4H-tin disulfide (space group P6₃mc), metal: Li
functional: HSE06+D3
lower limit of the electrochemical stability window vs. Li: 2.27 V
Q_red (first step, Li uptake): 147 mAh/g